orthorhombic Ba2YInO5 (space group Cmc21, No. 36)
functional: DFT (r2SCAN)
average Bader volume of Ba: 23.1 Å^3
average Bader volume of Y: 12.8 Å^3
average Bader volume of In: 13.6 Å^3
average Bader volume of O: 15.4 Å^3

triclinic Tl(H2S)(SH) (space group P-1, No. 2)
functional: r2SCAN+rVV10
average Bader volume of Tl: 34.0 Å^3
average Bader volume of H: 6.1 Å^3
average Bader volume of S: 28.4 Å^3

tetragonal Pd7AgAs2 (space group I4/mmm, No. 139)
functional: DFT (r2SCAN)
average Bader volume of Pd: 16.8 Å^3
average Bader volume of Ag: 15.6 Å^3
average Bader volume of As: 14.4 Å^3

Ba2HfIrO6 (space group Fm-3m)
functional: DFT (r2SCAN)
average Bader volume of Ba: 21.2 Å^3
average Bader volume of Hf: 9.7 Å^3
average Bader volume of Ir: 11.9 Å^3
average Bader volume of O: 12.1 Å^3

orthorhombic triiron boride
functional: DFT (r2SCAN)
average Bader volume of Fe: 10.4 Å^3
average Bader volume of B: 8.6 Å^3

CaAuGa2 (space group Cmcm)
functional: DFT (r2SCAN)
average Bader volume of Ca: 13.4 Å^3
average Bader volume of Au: 26.5 Å^3
average Bader volume of Ga: 19.1 Å^3

tetragonal YCuAgSi2 (space group I-4m2, No. 119)
functional: DFT (r2SCAN)
average Bader volume of Y: 15.5 Å^3
average Bader volume of Cu: 14.4 Å^3
average Bader volume of Ag: 18.8 Å^3
average Bader volume of Si: 18.3 Å^3

trigonal SrEuAg2Sb2 (space group P-3m1, No. 164)
functional: r2SCAN+rVV10
average Bader volume of Sr: 20.2 Å^3
average Bader volume of Eu: 21.2 Å^3
average Bader volume of Ag: 24.8 Å^3
average Bader volume of Sb: 36.3 Å^3

hexagonal-diamond Ge (space group P63/mmc)
functional: DFT (r2SCAN)
average Bader volume of Ge: 22.8 Å^3

tetragonal NbCuGe (space group P4/nmm, No. 129)
functional: DFT (r2SCAN)
average Bader volume of Nb: 15.5 Å^3
average Bader volume of Cu: 11.9 Å^3
average Bader volume of Ge: 16.8 Å^3

cubic Mg8Rh4B (space group Fd-3m, No. 227)
functional: DFT (r2SCAN)
average Bader volume of Mg: 7.2 Å^3
average Bader volume of Rh: 39.6 Å^3
average Bader volume of B: 7.7 Å^3

orthorhombic La4CrOSe6 (space group Pmn21, No. 31)
functional: DFT (r2SCAN)
average Bader volume of La: 21.0 Å^3
average Bader volume of Cr: 12.9 Å^3
average Bader volume of O: 13.8 Å^3
average Bader volume of Se: 30.7 Å^3